Calculated properties

La2Al3Sn3 [Pmmm] by r²SCAN → absorption cross section per unit volume of a small sphere in water from 400 to 700 nm 14 μm²/μm³, absorption cross section per unit volume of a small sphere in water from 700 to 1350 nm 3.0 μm²/μm³
YMgSc4Se8 [R3m, #160] by r2SCAN+rVV10 → absorption cross section per unit volume of a small sphere in water from 400 to 700 nm 2.2 μm²/μm³, absorption cross section per unit volume of a small sphere in water from 700 to 1350 nm 1.7 μm²/μm³
Sc2Ru3Si4 [C2/c, #15] by r²SCAN → absorption cross section per unit volume of a small sphere in water from 400 to 700 nm 9.7 μm²/μm³, absorption cross section per unit volume of a small sphere in water from 700 to 1350 nm 3.1 μm²/μm³
Y2PdAg [P4/mmm] by r²SCAN → absorption cross section per unit volume of a small sphere in water from 400 to 700 nm 34 μm²/μm³, absorption cross section per unit volume of a small sphere in water from 700 to 1350 nm 8.5 μm²/μm³
Fe6NiGaN2 [Fm-3m, #225] by r²SCAN → absorption cross section per unit volume of a small sphere in water from 400 to 700 nm 14 μm²/μm³, absorption cross section per unit volume of a small sphere in water from 700 to 1350 nm 6.7 μm²/μm³
Hf6N [P-31c] by r²SCAN → absorption cross section per unit volume of a small sphere in water from 400 to 700 nm 13 μm²/μm³, absorption cross section per unit volume of a small sphere in water from 700 to 1350 nm 4.6 μm²/μm³
Mg4NiRh3 [R-3m, #166] by r²SCAN → absorption cross section per unit volume of a small sphere in water from 400 to 700 nm 23 μm²/μm³, absorption cross section per unit volume of a small sphere in water from 700 to 1350 nm 6.3 μm²/μm³
Sr2Pt3CuAl4 [P-4m2] by r²SCAN → absorption cross section per unit volume of a small sphere in water from 400 to 700 nm 31 μm²/μm³, absorption cross section per unit volume of a small sphere in water from 700 to 1350 nm 4.3 μm²/μm³
Sb3Se2 [R-3m] by r2SCAN+rVV10 → absorption cross section per unit volume of a small sphere in water from 400 to 700 nm 8.2 μm²/μm³, absorption cross section per unit volume of a small sphere in water from 700 to 1350 nm 5.4 μm²/μm³
Ba4AgTe3 [Pmmm, #47] by r2SCAN+rVV10 → absorption cross section per unit volume of a small sphere in water from 400 to 700 nm 7.5 μm²/μm³, absorption cross section per unit volume of a small sphere in water from 700 to 1350 nm 3.3 μm²/μm³
SrPd4In2Ga [R-3m, #166] by r²SCAN → absorption cross section per unit volume of a small sphere in water from 400 to 700 nm 32 μm²/μm³, absorption cross section per unit volume of a small sphere in water from 700 to 1350 nm 3.8 μm²/μm³
SrNi2 [C2/m, #12] by r²SCAN → absorption cross section per unit volume of a small sphere in water from 400 to 700 nm 19 μm²/μm³, absorption cross section per unit volume of a small sphere in water from 700 to 1350 nm 4.7 μm²/μm³
CaLa2Au3 [Cmmm] by r²SCAN → absorption cross section per unit volume of a small sphere in water from 400 to 700 nm 37 μm²/μm³, absorption cross section per unit volume of a small sphere in water from 700 to 1350 nm 6.6 μm²/μm³
SrCa3Au [Pm-3m, #221] by r²SCAN → absorption cross section per unit volume of a small sphere in water from 400 to 700 nm 55 μm²/μm³, absorption cross section per unit volume of a small sphere in water from 700 to 1350 nm 6.9 μm²/μm³
CoRuGa2 [P4/mmm, #123] by r²SCAN → absorption cross section per unit volume of a small sphere in water from 400 to 700 nm 18 μm²/μm³, absorption cross section per unit volume of a small sphere in water from 700 to 1350 nm 6.8 μm²/μm³
Ba2MgAu3Sn4 [P-4m2, #115] by r²SCAN → absorption cross section per unit volume of a small sphere in water from 400 to 700 nm 18 μm²/μm³, absorption cross section per unit volume of a small sphere in water from 700 to 1350 nm 8.4 μm²/μm³